First-principles data

- YZrZnCd in #139: HSE12s density of states within about 0.2 eV of the Fermi level 0.683 states/eV per atom